Simulation summary

clean (110) surface of molybdenum in comparison with amorphous TiO2 bearing 4.1 OH per square nanometer, initial uptake of bis(ethylbenzene)molybdenum with no inhibitor, under 10 Pa of precursor; transition-state theory on r2SCAN+rVV10 (no better than guessing on published processes) (remark: this method missed its lab check on sticking probabilities; first steps on ideal surfaces, not a film's selectivity; one patch of a glass that a learned potential made; the limits are for a further step that takes 1 s or no time; this approach missed its lab check on selectivity; uptake on Mo(110) may be too high; uptake on TiO2 may be too low); lower limit of log10 of the uptake rate on Mo(110) over that on TiO2 (250 °C) 0.0; lower limit of log10 of the uptake rate on Mo(110) over that on TiO2 (350 °C) 4.8; upper limit of log10 of the uptake rate on Mo(110) over that on TiO2 (250 °C) 7.8; upper limit of log10 of the uptake rate on Mo(110) over that on TiO2 (350 °C) 9.7